At the SevenNet-l3i5 (machine-learned potential) level, silver at the rhodium position (12-fold site) in tetragonal P1 Rh3 Y1 [I4mm, tetragonal] (1 in every 15 substituted) shows a substitution energy of 1.01 eV.

At the GGA-PBEsol level, Ge substituting for Bi (site 1 of 3) in Bi3InSe6 [Cm] (1 in 9) (remark: doubtful: it includes the strain energy of another functional's geometry) shows a substitution energy of 0.70 eV.

At the r2SCAN-L level, Re substituting for W (next to 8 V and 6 W) in TaV2W3 [P4/mmm] (1 in 12) (remark: doubtful: it includes the strain energy of another functional's geometry) shows a substitution energy of -0.78 eV.

According to GGA-PBEsol, In substituting for Ga (site 1 of 2) in Mg2Ga [P31c] (1 in 18) (remark: doubtful: the cells may differ in a second way, such as a distortion that only some of them made, so their differences needn't come from the stated change) has a substitution energy of 0.40 eV.

At the PET-OMat-S (machine-learned potential) level, zinc at the aluminum position (site 1 of 2) in trigonal Al1 Ga2 P3 [P3m1, trigonal] (1 in every 8 substituted) shows a substitution energy of 1.07 eV.

At the GGA-PBEsol level, Sc substituting for Zr in MgZr2 [C2/m] (1 in 24) shows a substitution energy of -0.23 eV.

At the r²SCAN level, rhodium at the ruthenium position in orthorhombic H4 Mg2 Ru1 [Cmcm, orthorhombic] (1 in every 8 substituted) shows a substitution energy of 0.53 eV.

According to r2SCAN+D3(BJ)+SOC, silicon at the arsenic position (site 2 of 4) in monoclinic As4 In6 N1 P1 [Pm, monoclinic] (1 in every 8 substituted) has a substitution energy of 1.73 eV.

At the PET-MAD-S 1.6 (machine-learned potential) level, zinc at the aluminum position in tetragonal Al2 Ga1 Y1 [P4/mmm, tetragonal] (1 in every 16 substituted) shows a substitution energy of 0.06 eV.

According to PET-OMAD-S (machine-learned potential), cadmium at the zinc position (next to 3 S and 1 Se) in hexagonal S2 Se1 Zn3 [P63mc, hexagonal] (1 in every 24 substituted) has a substitution energy of 0.41 eV.

According to LDA, antimony at the phosphorus position (site 1 of 7) in monoclinic Al1 As1 Ga7 P7 [Cm, monoclinic] (1 in every 14 substituted) (remark: doubtful: it includes the strain energy of another functional's geometry) has a substitution energy of 0.99 eV.

At the GGA-PBEsol level, boron at the carbon position in rhombohedral C1 Rh1 Ti2 [R-3m, rhombohedral] (1 in every 7 substituted) shows a substitution energy of 1.37 eV.